Simulation summary

* LuAg2GaS4 (#82): HSE06 hybrid DFT (remark: without LO-TO splitting) highest zone-center phonon 352 cm⁻¹